DFT results

Crystal  Symmetry  Method  Volume per atom [A^3/atom]
cubic TiTaMo2  #225  r²SCAN  16.2